{"formula": "CaCuZn11", "sg": "C2/m", "xc": "r2SCAN meta-GGA", "d_NN(Cu–Zn) [Å]": 2.52, "first-neighbor distance r(Zn–Zn) [Å]": 2.52, "d_NN(Ca–Zn) [Å]": 3.12}
{"formula": "Co₂CuSe₄", "sg": "No. 12", "xc": "r2SCAN meta-GGA", "d_NN(Co–Se) [Å]": 2.35, "d_NN(Cu–Se) [Å]": 2.51}
{"formula": "Li₃LuS₃", "sg": "No. 148", "xc": "r2SCAN meta-GGA", "d_NN(Li–S) [Å]": 2.40, "d_NN(Lu–S) [Å]": 2.68}
{"formula": "Ir₂Mg₃Si₃", "sg": "No. 62", "xc": "r2SCAN meta-GGA", "d_NN(Ir–Si) [Å]": 2.33, "d_NN(Mg–Si) [Å]": 2.71}
{"formula": "Pd2PtAg9", "sg": "P4/mmm", "xc": "r2SCAN meta-GGA", "first-neighbor distance r(Ag–Ag) [Å]": 2.86, "d_NN(Pd–Ag) [Å]": 2.86, "d_NN(Pt–Ag) [Å]": 2.86}
{"formula": "H₇Li₃Tc", "sg": "No. 1", "xc": "r2SCAN meta-GGA", "d_NN(Tc–H) [Å]": 1.68, "d_NN(Li–H) [Å]": 1.87}
{"formula": "YPuO4", "sg": "P4/mmm", "xc": "r²SCAN+U", "d_NN(Pu–O) [Å]": 2.27, "d_NN(Y–O) [Å]": 2.34}
{"formula": "HLuS", "sg": "No. 187", "xc": "r2SCAN meta-GGA", "d_NN(Lu–H) [Å]": 2.10, "d_NN(Lu–S) [Å]": 2.79}
{"formula": "BaLa₄Te₅", "sg": "No. 12", "xc": "r²SCAN+rVV10", "d_NN(La–Te) [Å]": 3.21, "d_NN(Ba–Te) [Å]": 3.36}
{"formula": "F₆Mg₂Zn", "sg": "No. 164", "xc": "r2SCAN meta-GGA", "d_NN(Mg–F) [Å]": 1.97, "d_NN(Zn–F) [Å]": 2.03}
{"formula": "Cu₃IrSc₄", "sg": "No. 166", "xc": "r2SCAN meta-GGA", "d_NN(Sc–Cu) [Å]": 2.77, "d_NN(Sc–Ir) [Å]": 2.77}
{"formula": "Au₃PdZr₂", "sg": "No. 99", "xc": "r2SCAN meta-GGA", "d_NN(Zr–Au) [Å]": 2.83, "d_NN(Pd–Au) [Å]": 2.86, "d_NN(Zr–Pd) [Å]": 2.87}
{"formula": "B₆Fe₂Mg", "sg": "No. 71", "xc": "r2SCAN meta-GGA", "first-neighbor distance r(B–B) [Å]": 1.71, "d_NN(Fe–B) [Å]": 2.04, "d_NN(Mg–B) [Å]": 2.59}
{"formula": "Nb₂PdRuSn₂", "sg": "No. 122", "xc": "r2SCAN meta-GGA", "d_NN(Nb–Ru) [Å]": 2.64, "d_NN(Pd–Sn) [Å]": 2.68}
{"formula": "ILaN", "sg": "No. 12", "xc": "r²SCAN+rVV10", "first-neighbor distance r(N–N) [Å]": 1.40, "d_NN(La–N) [Å]": 2.37, "d_NN(La–I) [Å]": 3.26}
{"formula": "Al₃Ni₂Y₅", "sg": "No. 63", "xc": "r2SCAN meta-GGA", "d_NN(Ni–Al) [Å]": 2.40, "d_NN(Y–Ni) [Å]": 2.73, "d_NN(Y–Al) [Å]": 3.07}
{"formula": "CaLa5Zn4", "sg": "P4/mmm", "xc": "r2SCAN meta-GGA", "d_NN(La–Zn) [Å]": 3.18, "first-neighbor distance r(Ca–Ca) [Å]": 3.79}
{"formula": "IrRuScSi₂", "sg": "No. 119", "xc": "r2SCAN meta-GGA", "d_NN(Ir–Si) [Å]": 2.35, "d_NN(Ru–Si) [Å]": 2.35, "d_NN(Sc–Si) [Å]": 3.10}
{"formula": "GaNi₂V", "sg": "No. 123", "xc": "r2SCAN meta-GGA", "d_NN(Ni–Ga) [Å]": 2.49, "d_NN(Ni–V) [Å]": 2.56}
{"formula": "B₁₄Ba₄O₃₁Pb₂Zn₄", "sg": "No. 1", "xc": "r2SCAN meta-GGA", "d_NN(B–O) [Å]": 1.35, "d_NN(Zn–O) [Å]": 1.92, "d_NN(Pb–O) [Å]": 2.23, "d_NN(Ba–O) [Å]": 2.72}
{"formula": "AgSb₂Te₃", "sg": "No. 71", "xc": "r²SCAN+rVV10", "d_NN(Ag–Te) [Å]": 3.01, "d_NN(Sb–Te) [Å]": 3.07}
{"formula": "Sc5MgSb6", "sg": "C2/m", "xc": "r²SCAN+rVV10", "d_NN(Sc–Sb) [Å]": 2.92, "d_NN(Mg–Sb) [Å]": 2.96}
{"formula": "NbV₄W₃", "sg": "No. 47", "xc": "r2SCAN meta-GGA", "d_NN(V–W) [Å]": 2.63, "d_NN(Nb–V) [Å]": 2.67}
{"formula": "Pu2F5", "sg": "Ibam", "xc": "r2SCAN meta-GGA", "d_NN(Pu–F) [Å]": 2.45}
{"formula": "AgS₃SnTl", "sg": "No. 62", "xc": "r2SCAN meta-GGA", "d_NN(Ag–S) [Å]": 2.43, "d_NN(Sn–S) [Å]": 2.50, "d_NN(Tl–S) [Å]": 3.01}
{"formula": "RbBaTaS4", "sg": "P21/m", "xc": "r²SCAN+rVV10", "d_NN(Ta–S) [Å]": 2.26, "d_NN(Ba–S) [Å]": 3.16, "d_NN(Rb–S) [Å]": 3.38}
{"formula": "MoV₅W₆", "sg": "No. 71", "xc": "r2SCAN meta-GGA", "d_NN(V–W) [Å]": 2.64, "d_NN(W–Mo) [Å]": 2.68}
{"formula": "Ca₃Ga₄Ni₂", "sg": "No. 12", "xc": "r2SCAN meta-GGA", "d_NN(Ni–Ga) [Å]": 2.41, "d_NN(Ca–Ga) [Å]": 3.05}
{"formula": "Ba₂ErO₆Pu", "sg": "No. 12", "xc": "r2SCAN meta-GGA", "d_NN(Pu–O) [Å]": 2.14, "d_NN(Er–O) [Å]": 2.22, "d_NN(Ba–O) [Å]": 2.71}
{"formula": "Hf5ZrIn6", "sg": "Cmmm", "xc": "r2SCAN meta-GGA", "first-neighbor distance r(Hf–Hf) [Å]": 3.09, "first-neighbor distance r(In–In) [Å]": 3.10, "d_NN(Hf–Zr) [Å]": 3.12}
{"formula": "BaBr₅Y", "sg": "No. 15", "xc": "r²SCAN+rVV10", "d_NN(Y–Br) [Å]": 2.73, "d_NN(Ba–Br) [Å]": 3.24}
{"formula": "Au₆GaSb₂", "sg": "No. 12", "xc": "r2SCAN meta-GGA", "d_NN(Au–Ga) [Å]": 2.55, "d_NN(Au–Sb) [Å]": 2.70}